First-principles data

DFT-r2SCAN predicts that a (100)-oriented surface of TiCdNa2O4 (I-4, #82) (12.7 Å film) has a conduction band minimum below the vacuum level of 3.3 eV.
PET-MAD-S 1.6 (machine-learned potential) gives Bi substituting for Ge (next to 2 Ge, 3 Si and 5 W) in W4MoGe5Si5 (P1) (1 in 10) a substitution energy of 3.3 eV.
DFT-PBEsol predicts that the (010) surface of Nb4Ru5Co (C2/m) (8.4 Å film) has a workfunction of 4.6 eV.
r2SCAN+D3(BJ)-ATM gives In3Se2S2 (C2/m, #12) a mean atomic volume of 24 Å3/atom.
DFT-HSE06 predicts that the (100) surface of LaSc2Ga4 (Immm) (4.1 Å film) has a workfunction of 3.3 eV.
DFT-r2SCAN gives WMoGe2Si2 (Amm2) a lattice parameter a of 4.616 Å, a lattice parameter b of 4.621 Å, a cell length c of 7.993 Å, a ρ of 9.375 g/cm3, a mean NN distance of 2.621 Å and a shortest nearest-neighbor distance of 2.612 Å.
r2SCAN+D3(BJ)-ATM gives SrLi2Na2P2 (R-3m, #166) a CBM effective mass of 0.42 m_0.
DFT-HSE06 predicts that the point defect Au_Ir (next to 3 In and 6 Y) in In4Ir2Y3 (P-6, #174) (8.33% Au) has a density of states within about 0.4 eV of the Fermi energy of 0.428 states/eV per atom.
DFT-r2SCAN predicts that the (100) surface of Rh4Ni3Ge (I4/mmm) (9.5 Å film) (remark: doubtful) has a specific surface energy of 2.1 J/m^2.
DFT-r2SCAN predicts that Sc5PBi2As2 (Imm2, #44) has a density of states within about 0.4 eV of the Fermi energy of 0.166 states/eV per atom and a mixing enthalpy with respect to Immm Sc5PBi4 and Immm Sc5PAs4 of 52.72 meV/atom.
DFT-PBEsol gives the neutral point defect V_Fe in Al8Fe4La (I4/mmm, #139) (26-atom cell, from the pure elements) an E_f of 2.0 eV.
B1WC predicts that AuAg2Ca3PSb2 (Amm2, #38) (remark: doubtful: it includes the strain energy of another functional's geometry) has a mixing enthalpy with respect to P-62m Ca3Ag3PSb2 and P-62m Ca3Au3PSb2 of -2.157 meV/atom.
DFT-HSE06 predicts that Ir4P3N5 (P1) has a formation energy per atom of -0.1 eV/atom.
DFT (LDA) predicts that Cs2MgCl4 (I4/mmm) has a second-order elastic constant C44 of 4.24 GPa, a Poisson's ratio νH in the Hill approximation of 0.335, a polycrystalline longitudinal sound velocity of 3.406 km s⁻¹, a transverse elastic wave velocity in the polycrystal of 1.696 km s⁻¹ and a Debye temperature derived from elastic moduli of 185.2 K.
DFT-PBEsol gives the neutral point defect Si_Ge (site 3 of 5) in Sn4SiGe5 (Cm, #8) (30-atom cell, from the pure elements) an E_f of 0.2 eV.
DFT-HSE06 predicts that the neutral point defect V_Ga in GaIn2Mg7 (P3m1, #156) (70-atom cell) has a density of states within about 0.4 eV of the Fermi energy of 0.322 states/eV per atom.